Simulation summary

At the rVV10 level, MnPd2O6 (P-31m) shows an effective mass of electrons of 0.69 m₀.
At the r2SCAN level, the (100) facet of Ni4CuSn (C2/m) (11.5-Å-thick slab) shows an E_vac − EF of 4.40 eV.
According to HSE06, the (110) facet of Ga-III (9.9-Å-thick slab) (remark: doubtful: it includes the strain energy of another functional's geometry) has a surface formation energy of 0.60 J m⁻². Experiment gives Ga (Cmce) a mean surface energy of 0.77 J/m² (293 K).
According to PBEsol, the point defect Ni_Co (12-fold site) in CrCo5As (P4/mmm) (site fraction 1/20) has an electronic density of states near the Fermi level (within about 0.4 eV) of 1.032 states/eV per atom, a spin polarization near the Fermi level of -18.13 %, a M_tot per cell of 3.859 μB and a maximum spin magnetic moment on a single atom of 0.728 μB.
At the r2SCAN level, the neutral point defect Ir_Ni in IrNiCu2Al4 (Cmm2) (calculated in a cell of 32 atoms) shows an electronic density of states near the Fermi level (within about 0.4 eV) of 0.232 states/eV per atom.
According to r2SCAN, the neutral point defect Pd_Ca in Ca2MnPd9 (P4/mmm) (24-atom simulation cell, with respect to the elemental phases) has a defect formation energy of 1.95 eV.
At the MS0 level, HfMo2O8 (P-3m1) (remark: doubtful: it includes the strain energy of another functional's geometry) shows a formation energy per atom of -2.51 eV per atom.
According to LDA, the neutral point defect V_In (site 1 of 8) in In8N3Sb5 (Cm) (calculated in a cell of 48 atoms) has an electronic density of states near the Fermi level (within about 0.4 eV) of 0.288 states/eV per atom.
At the HSEsol level, a sheet of CaFAt (P4/nmm) (1 layer) shows an ionization potential of 6.34 eV.
According to PET-OMAD-S (machine-learned potential), the (110) surface of Ba4CaAg (P4/mmm) (11.6 Å film) has a surface formation energy of 0.28 J m⁻².
According to r2SCAN+SOC, CsRbPdS2 (Imm2) has a mean atomic volume of 28.1 Å3/atom.
According to r2SCAN+D3(BJ), an isolated sheet of WSSe (Pnnm) (1-layer) has an average nearest-neighbour interatomic distance of 2.445 Å, a vertical distance between the top and bottom atoms of 3.434 Å, an a-axis lattice constant of 3.236 Å and a unit-cell parameter b of 5.593 Å.